Simulation summary

VZnAl2 in I-4m2 | r²SCAN | E<sub>form</sub>: -0.21 eV/atom
CaCu<sub>2</sub>Se<sub>2</sub> in P-3m1, trigonal | HISS+SOC | mean atomic volume: 19.9 A^3/atom